Simulation summary

Na2TlInBr4 (P-1) was studied in PET-MAD-S 1.6 (machine-learned potential), where its arithmetic mean of the Voigt and Reuss shear moduli equals 8.17 GPa, its E_VRH equals 21.59 GPa, its maximum zone-centre phonon frequency ω_max of the modelled cell equals 156.1 1/cm, its total energy minus that of the P2/m configuration in which 46% of pairs are unlike equals 21.17 meV atom⁻¹, its Poisson's ratio (Hill) equals 0.322 and its longitudinal wave speed c_L in a polycrystal equals 2.644 km s⁻¹.
Within r²SCAN, Zn2SeO (#115) is found to have an arithmetic mean of the Voigt and Reuss shear moduli of 34.14 GPa, an E_VRH of 91.58 GPa, a stiffness matrix element C11 of 164.2 GPa, a stiffness matrix element C12 of 70.26 GPa and a stiffness matrix element C13 of 79.20 GPa.
RhCo2CuAl4 (#166) was studied in PET-OMat-S (machine-learned potential), where its arithmetic mean of the Voigt and Reuss shear moduli equals 54.24 GPa, its E_VRH equals 146.1 GPa, its stiffness matrix element C11 equals 275.5 GPa, its stiffness matrix element C12 equals 113.7 GPa, its stiffness matrix element C13 equals 85.42 GPa and its stiffness matrix element C33 equals 305.9 GPa.
InGeP (R3m) was studied in PET-OMAD-S (machine-learned potential), where its arithmetic mean of the Voigt and Reuss shear moduli equals 15.96 GPa, its E_VRH equals 42.05 GPa, its relative energy vs. the P63mc polymorph equals 19.28 meV atom⁻¹, its Poisson's ratio (Hill) equals 0.317, its longitudinal wave speed c_L in a polycrystal equals 3.306 km s⁻¹ and its transverse acoustic velocity v_T in polycrystalline form equals 1.710 km s⁻¹.
Within MACE-MPA-0 (machine-learned potential), Mg3Pt4Ga (#123) is found to have an arithmetic mean of the Voigt and Reuss shear moduli of 53.92 GPa, an E_VRH of 142.1 GPa, a stiffness matrix element C11 of 201.3 GPa, a stiffness matrix element C12 of 80.27 GPa, a stiffness matrix element C13 of 110.2 GPa and a stiffness matrix element C33 of 165.1 GPa.
K2AlF6 (#164) was studied in SevenNet-0 (machine-learned potential), where its arithmetic mean of the Voigt and Reuss shear moduli equals 12.91 GPa, its E_VRH equals 34.27 GPa, its stiffness matrix element C11 equals 65.85 GPa, its stiffness matrix element C12 equals 26.94 GPa, its stiffness matrix element C13 equals 20.68 GPa and its stiffness matrix element C33 equals 40.97 GPa.
Rb2CrCl2Br2 (#139) was studied in SevenNet-l3i5 (machine-learned potential), where its arithmetic mean of the Voigt and Reuss shear moduli equals 4.13 GPa, its E_VRH equals 11.37 GPa, its stiffness matrix element C11 equals 24.35 GPa, its stiffness matrix element C12 equals 15.24 GPa, its stiffness matrix element C13 equals 9.10 GPa and its stiffness matrix element C33 equals 23.97 GPa.
Within PET-OMat-S (machine-learned potential), HfZrCN (P4mm) is found to have an arithmetic mean of the Voigt and Reuss shear moduli of 160.2 GPa, an E_VRH of 391.3 GPa, a stiffness matrix element C11 of 447.0 GPa, a stiffness matrix element C12 of 156.2 GPa, a stiffness matrix element C13 of 107.9 GPa and a stiffness matrix element C33 of 468.7 GPa.
Within EAM (force field), Zr2Ti2Au (#65) (remark: doubtful: it relaxed to a cell whose proportions differ from the given one's by over 8%) is found to have an arithmetic mean of the Voigt and Reuss shear moduli of 25.87 GPa, an E_VRH of 71.97 GPa, a Poisson's ratio (Hill) of 0.391, a longitudinal wave speed c_L in a polycrystal of 4.290 km s⁻¹, a transverse acoustic velocity v_T in polycrystalline form of 1.816 km s⁻¹ and a θ_D from elastic constants of 224.8 K.
Ga3N2As (#155) was studied in rVV10, where its arithmetic mean of the Voigt and Reuss shear moduli equals 15.93 GPa, its E_VRH equals 42.01 GPa, its stiffness matrix element C11 equals 164.1 GPa, its stiffness matrix element C12 equals 57.38 GPa and its stiffness matrix element C13 equals 11.77 GPa.
Within PET-MAD-S 1.6 (machine-learned potential), Ta4SnC2Te (P-6m2) is found to have an arithmetic mean of the Voigt and Reuss shear moduli of 78.68 GPa, an E_VRH of 203.8 GPa, a stiffness matrix element C11 of 249.4 GPa, a stiffness matrix element C12 of 100.1 GPa, a stiffness matrix element C13 of 124.8 GPa and a stiffness matrix element C33 of 306.3 GPa.
Within rigid-ion Morse (force field), Sr6SnO8 (#225) is found to have an arithmetic mean of the Voigt and Reuss shear moduli of 41.50 GPa, an E_VRH of 104.3 GPa, a stiffness matrix element C11 of 142.1 GPa, a stiffness matrix element C12 of 36.25 GPa, a stiffness matrix element C44 of 35.26 GPa and a Poisson's ratio (Hill) of 0.257.
InGa4AlP6 (#25) was studied in PET-MAD-S 1.6 (machine-learned potential), where its arithmetic mean of the Voigt and Reuss shear moduli equals 45.25 GPa, its E_VRH equals 113.3 GPa, its Poisson's ratio (Hill) equals 0.252, its Vickers hardness (empirical model) equals 6.832 GPa, its longitudinal wave speed c_L in a polycrystal equals 5.860 km s⁻¹ and its transverse acoustic velocity v_T in polycrystalline form equals 3.374 km s⁻¹.
Ca4Ir2Co2AlGa (#5) was studied in MACE-MPA-0 (machine-learned potential), where its arithmetic mean of the Voigt and Reuss shear moduli equals 34.34 GPa, its E_VRH equals 88.81 GPa, its Poisson's ratio (Hill) equals 0.293, its longitudinal wave speed c_L in a polycrystal equals 4.330 km s⁻¹, its transverse acoustic velocity v_T in polycrystalline form equals 2.343 km s⁻¹ and its θ_D from elastic constants equals 286.1 K.
Within PET-OMat-S (machine-learned potential), HfTi2Cu (#123) is found to have an arithmetic mean of the Voigt and Reuss shear moduli of 52.50 GPa, an E_VRH of 136.1 GPa, a stiffness matrix element C11 of 177.6 GPa, a stiffness matrix element C12 of 70.96 GPa, a stiffness matrix element C13 of 92.51 GPa and a stiffness matrix element C33 of 137.4 GPa.
ordered GaI0.5Br0.5 (#12) was studied in PET-MAD-S 1.6+D3(BJ) (machine-learned potential), where its arithmetic mean of the Voigt and Reuss shear moduli equals 8.27 GPa, its E_VRH equals 21.11 GPa and its Poisson's ratio (Hill) equals 0.276.
Within PET-MAD-S 1.6 (machine-learned potential), RbAu2PSe4 (#23) is found to have an arithmetic mean of the Voigt and Reuss shear moduli of 7.50 GPa, an E_VRH of 19.62 GPa, a Poisson's ratio (Hill) of 0.308, a longitudinal wave speed c_L in a polycrystal of 2.149 km s⁻¹, a transverse acoustic velocity v_T in polycrystalline form of 1.131 km s⁻¹ and a θ_D from elastic constants of 122.2 K.
Within PET-OMat-S (machine-learned potential), W2Mo2CrC5 (Cm) is found to have an arithmetic mean of the Voigt and Reuss shear moduli of 236.1 GPa, an E_VRH of 577.8 GPa, a maximum zone-centre phonon frequency ω_max of the modelled cell of 676.4 1/cm, a total energy minus that of the Amm2 configuration in which 25% of pairs are unlike of -1.627 meV atom⁻¹, a Poisson's ratio (Hill) of 0.224 and a longitudinal wave speed c_L in a polycrystal of 7.745 km s⁻¹.
Within r²SCAN, RbGaAsH (#186) (on the lattice of RbAlAsH) is found to have an arithmetic mean of the Voigt and Reuss shear moduli of 24.43 GPa, an E_VRH of 59.53 GPa, a stiffness matrix element C11 of 79.80 GPa, a stiffness matrix element C12 of 26.24 GPa and a stiffness matrix element C13 of 15.96 GPa.
Sc2TaNbO8 (#30) was studied in MACE-MPA-0 (machine-learned potential), where its arithmetic mean of the Voigt and Reuss shear moduli equals 94.80 GPa, its E_VRH equals 243.0 GPa, its Poisson's ratio (Hill) equals 0.282, its longitudinal wave speed c_L in a polycrystal equals 7.384 km s⁻¹, its transverse acoustic velocity v_T in polycrystalline form equals 4.070 km s⁻¹ and its θ_D from elastic constants equals 591.6 K.
Within EAM (force field), Pt2Cu4Al (R3m) is found to have an arithmetic mean of the Voigt and Reuss shear moduli of 37.24 GPa, an E_VRH of 102.8 GPa, a stiffness matrix element C11 of 202.0 GPa, a stiffness matrix element C12 of 116.6 GPa, a stiffness matrix element C13 of 105.8 GPa and a stiffness matrix element C33 of 221.9 GPa.
W2IrPtNi2 (#99) was studied in PBEsol, where its arithmetic mean of the Voigt and Reuss shear moduli equals 120.8 GPa, its E_VRH equals 318.3 GPa, its stiffness matrix element C11 equals 494.2 GPa, its stiffness matrix element C12 equals 159.4 GPa, its stiffness matrix element C13 equals 229.9 GPa and its stiffness matrix element C33 equals 389.4 GPa.
Within PET-OMAD-S (machine-learned potential), Mg6S5Se (#160) is found to have an arithmetic mean of the Voigt and Reuss shear moduli of 16.25 GPa, an E_VRH of 44.30 GPa, a stiffness matrix element C11 of 77.99 GPa, a stiffness matrix element C12 of 45.75 GPa, a stiffness matrix element C13 of 38.87 GPa and a stiffness matrix element C33 of 82.57 GPa.
Within SevenNet-0 (machine-learned potential), Co3PdGe4 (#12) is found to have an arithmetic mean of the Voigt and Reuss shear moduli of 35.12 GPa, an E_VRH of 97.57 GPa, a Poisson's ratio (Hill) of 0.389, a longitudinal wave speed c_L in a polycrystal of 4.764 km s⁻¹, a transverse acoustic velocity v_T in polycrystalline form of 2.030 km s⁻¹ and a θ_D from elastic constants of 283.6 K.
Within MACE-MPA-0 (machine-learned potential), Mn2Ni5Si (#55) is found to have an arithmetic mean of the Voigt and Reuss shear moduli of 72.63 GPa, an E_VRH of 192.2 GPa, a Poisson's ratio (Hill) of 0.323, a longitudinal wave speed c_L in a polycrystal of 5.999 km s⁻¹, a transverse acoustic velocity v_T in polycrystalline form of 3.066 km s⁻¹ and a θ_D from elastic constants of 451.9 K.
Within PET-OMat-S (machine-learned potential), TiMo2Mn (F-43m) is found to have an arithmetic mean of the Voigt and Reuss shear moduli of 76.63 GPa, an E_VRH of 204.8 GPa, a stiffness matrix element C11 of 356.6 GPa, a stiffness matrix element C12 of 134.5 GPa, a stiffness matrix element C44 of 59.55 GPa and a Poisson's ratio (Hill) of 0.336.
Mn3Sn (Pm-3n) (on the lattice of V3Sn) was studied in PET-OMat-S (machine-learned potential), where its arithmetic mean of the Voigt and Reuss shear moduli equals 20.68 GPa, its E_VRH equals 55.60 GPa, its stiffness matrix element C11 equals 158.7 GPa, its stiffness matrix element C12 equals 9.72 GPa, its stiffness matrix element C44 equals 5.28 GPa and its Poisson's ratio (Hill) equals 0.344.
ordered Ga0.2Al0.8P (#119) was studied in GFN1-xTB (tight binding), where its arithmetic mean of the Voigt and Reuss shear moduli equals 37.46 GPa, its E_VRH equals 94.83 GPa, its stiffness matrix element C11 equals 125.2 GPa, its stiffness matrix element C12 equals 26.99 GPa, its stiffness matrix element C13 equals 50.54 GPa and its stiffness matrix element C33 equals 100.5 GPa.
MnNi2In3 (#123) was studied in MACE-MPA-0 (machine-learned potential), where its arithmetic mean of the Voigt and Reuss shear moduli equals 29.03 GPa, its E_VRH equals 78.95 GPa, its stiffness matrix element C11 equals 110.7 GPa, its stiffness matrix element C12 equals 84.16 GPa, its stiffness matrix element C13 equals 86.93 GPa and its stiffness matrix element C33 equals 106.5 GPa.
YAgCuCd (F-43m) was studied in MACE-MPA-0 (machine-learned potential), where its arithmetic mean of the Voigt and Reuss shear moduli equals 16.97 GPa, its E_VRH equals 47.01 GPa, its stiffness matrix element C11 equals 81.27 GPa, its stiffness matrix element C12 equals 61.44 GPa, its stiffness matrix element C44 equals 24.33 GPa and its Poisson's ratio (Hill) equals 0.385.
RuIrCo6 (Pmm2) was studied in MACE-MPA-0 (machine-learned potential), where its arithmetic mean of the Voigt and Reuss shear moduli equals 115.9 GPa, its E_VRH equals 296.7 GPa, its Poisson's ratio (Hill) equals 0.280, its longitudinal wave speed c_L in a polycrystal equals 5.808 km s⁻¹, its transverse acoustic velocity v_T in polycrystalline form equals 3.212 km s⁻¹ and its θ_D from elastic constants equals 466.1 K.
Na2Pt4SeS5 (#8) was studied in PET-OMat-S (machine-learned potential), where its arithmetic mean of the Voigt and Reuss shear moduli equals 15.37 GPa, its E_VRH equals 40.14 GPa, its Poisson's ratio (Hill) equals 0.306, its longitudinal wave speed c_L in a polycrystal equals 2.834 km s⁻¹, its transverse acoustic velocity v_T in polycrystalline form equals 1.499 km s⁻¹ and its θ_D from elastic constants equals 179.2 K.